## excess oxygen atom in a-Ti42Si8N50, in one cell, at the most stable site, with nearby atoms Si 1.64, Ti 2.10, Ti 2.21 Å away, without zero-point energy
DFT (r2SCAN) results
remark: not checked against measurements; a most stable site has a host atom moved to another place, and a lower one may have been missed; a learned potential made the glass
lowest site solution energy per atom referenced to gaseous O2 in its triplet state: -5.20 eV

## excess hydrogen atom in a-TaC, not ZPE-corrected, mean across cells
DFT (r2SCAN) results
remark: not checked against measurements; the glass itself settled at a site, which makes this unsure; a learned potential made the glass
dissolution energy per atom from gaseous H2 at the most stable site: -0.43 eV

## excess carbon atom in a-TiN, in a single cell, at the most stable site, nearest Ti atoms at 2.10, 2.12, 2.13, 2.15, 2.20, 2.28 Å, bare DFT energy without ZPE
RPBE on rescaled r²SCAN geometries results
remark: not checked against measurements; a site's energy may be too low, if the glass itself settled; a most stable site has a host atom moved to another place, and a lower one may have been missed; a learned potential made the glass
solution energy per solute atom at the energetically preferred site, with respect to diamond: -0.68 eV

## excess fluorine atom in a-Ru72B28, in one cell, at the most stable site, with nearby atoms Ru 2.18, Ru 2.23, Ru 2.27, B 2.44, Ru 2.70, Ru 2.74, Ru 2.75 Å away, without zero-point energy
DFT (r2SCAN) results
remark: not checked against measurements; a site's energy may be too low, if the glass itself settled; a most stable site has a host atom moved to another place, and a lower one may have been missed; a learned potential made the glass
dissolution energy per atom from gaseous F2 at the most stable site: -1.04 eV